the product complex of the gas-phase protolysis WH2Cp2 + CH3SH → WH2(CH3S)Cp + CpH (singlet) was studied in ωB97M-V//ωB97X-D3(BJ) (remark: not checked against measurements), where its ΔH(298 K) relative to separated reactants equals 23.8 kJ mol⁻¹. Within r²SCAN-D4//ωB97X-D3(BJ), the exit-channel complex of the gas-phase Mo(CH<sub>3</sub>)Cl<sub>3</sub> + Al(CH<sub>3</sub>)<sub>3</sub> → Mo(CH<sub>3</sub>)<sub>2</sub>Cl<sub>2</sub> + Al(CH<sub>3</sub>)<sub>2</sub>Cl ligand exchange (triplet multiplicity) (remark: not checked against measurements) is found to have a ΔH(298 K) relative to separated reactants of -130.1 kJ mol⁻¹. Within ωB97M-V//ωB97X-D3(BJ), the exit-channel complex of the gas-phase AlH(CH<sub>3</sub>)<sub>2</sub> + SiF<sub>4</sub> → AlH(CH<sub>3</sub>)F + SiF<sub>3</sub>CH<sub>3</sub> ligand exchange (multiplicity: singlet) (remark: not checked against measurements) is found to have a ΔH(298 K) relative to separated reactants of -114.3 kJ mol⁻¹. the reactant complex (RC) of WO<sub>2</sub>Cl<sub>2</sub> + (CH<sub>3</sub>)<sub>3</sub>CNH<sub>2</sub> → WO<sub>2</sub>((CH<sub>3</sub>)<sub>3</sub>CNH)Cl + HCl, a gas-phase protolysis (multiplicity: singlet) was studied in ωB97M-V//ωB97X-D3(BJ) (remark: not checked against measurements), where its ΔH(298 K) relative to separated reactants equals -97.5 kJ mol⁻¹. the reactant complex of the gas-phase ligand exchange Nb(CH3)3Cl2 + SiH3N(CH3)2 → Nb(N(CH3)2)(CH3)2Cl2 + SiH3CH3 (singlet) was studied in r²SCAN-D4//ωB97X-D3(BJ) (remark: not checked against measurements), where its ΔH(298 K) relative to separated reactants equals 1.6 kJ mol⁻¹. an intermediate of the gas-phase ligand exchange Ni(acac)2 + SiH3N(CH3)2 → Ni(N(CH3)2)(acac) + SiH3OC(CH3)(CHC(CH3)(O)) (triplet, with both the old and the new bonds; acac: acetylacetonate) was studied in PBE0-D3(BJ)//ωB97X-D3(BJ) (remark: not checked against measurements; a ground state's spin is unsure), where its ΔH(298 K) relative to separated reactants equals -13.2 kJ mol⁻¹. Within r²SCAN-D4//ωB97X-D3(BJ), the reactant complex of the gas-phase abstraction Ta(CH3)3Cl2 + CF3 → Ta(CH2)(CH3)2Cl2 + CHF3 (doublet) (remark: not checked against measurements) is found to have a ΔH(298 K) relative to separated reactants of -7.1 kJ mol⁻¹. the reactant complex of the gas-phase ligand exchange BHCl2 + BH3 → BH2Cl + BH2Cl (multiplicity: singlet) was studied in PBE0-D3(BJ)//ωB97X-D3(BJ) (remark: not checked against measurements), where its ΔH(298 K) relative to separated reactants equals -119.0 kJ mol⁻¹. the post-reactive complex in the gas-phase abstraction reaction of NbF<sub>5</sub> with GeH<sub>3</sub> to give NbF<sub>4</sub> and GeH<sub>3</sub>F (S = 1/2) was studied in PW6B95-D3(BJ)//ωB97X-D3(BJ) (remark: not checked against measurements), where its ΔH(298 K) relative to separated reactants equals -79.4 kJ mol⁻¹. Within ωB97M-V//ωB97X-D3(BJ), the product complex of the gas-phase abstraction Al(CH3)2Cl + O → Al(CH2)(CH3)Cl + OH (triplet) (remark: not checked against measurements) is found to have a ΔH(298 K) relative to separated reactants of -223.1 kJ mol⁻¹. the encounter complex of NiCl<sub>2</sub> and HBr en route to the oxidative-addition product NiHBrCl<sub>2</sub> in the gas phase (triplet multiplicity) was studied in PW6B95-D3(BJ)//ωB97X-D3(BJ) (remark: not checked against measurements), where its ΔH(298 K) relative to separated reactants equals -37.0 kJ mol⁻¹. a gas-phase HfCl<sub>4</sub> + SiHCl → Hf(SiHCl<sub>2</sub>)Cl<sub>3</sub> insertion intermediate (singlet state, off-pathway, with both old and new bonds present) was studied in PW6B95-D3(BJ)//ωB97X-D3(BJ) (remark: not checked against measurements), where its ΔH(298 K) relative to separated reactants equals -112.1 kJ mol⁻¹.